transition-state theory on r²SCAN+rVV10 predicts that the reaction [CH3S]* + MoO2Cl2 → Cl* + [CH3S]MoO2Cl at a full inhibitor layer of methanethiol (bound by MeSH → CH3S* + ½ H2; 7.8 per nm²), less one molecule per cell, on bare Mo(110) surface (cell footprint 1.54 nm², gas pressure set to 10 Pa) (remark: not checked against measurements; no saddle was found; the products lie above the transition state; with estimated vibrations) has a lg(r_net / s⁻¹) per site, competing pathways excluded, T = 250 °C of -11.2, a lg(r_net / s⁻¹) per site, competing pathways excluded, T = 400 °C of -4.4 and a lg(r_net / s⁻¹) per site, competing pathways excluded, T = 550 °C of -0.2. transition-state theory on optB88-vdW//r²SCAN+rVV10 gives the reaction Hf(NMe2)4 → Hf(NMe2)3* + NMe2* (Hf(NMe2)4 = tetrakis(dimethylamido)hafnium) at a full inhibitor layer of ethanethiol (bound by EtSH → C2H5S* + ½ H2; 6.1 per nm²), less one molecule per cell, on bare Cu(111) surface (cell footprint 1.48 nm², gas pressure set to 10 Pa) (remark: not checked against measurements; from a constrained structure, not a true saddle; the final products' energy is unknown; with estimated vibrations) a lg(r_net / s⁻¹) per site, competing pathways excluded, T = 150 °C of -28.2, a lg(r_net / s⁻¹) per site, competing pathways excluded, T = 250 °C of -23.8 and a lg(r_net / s⁻¹) per site, competing pathways excluded, T = 350 °C of -20.9.